Pd2AuGa4 (C2/m) / r²SCAN / volume: 17.3 Å³/atom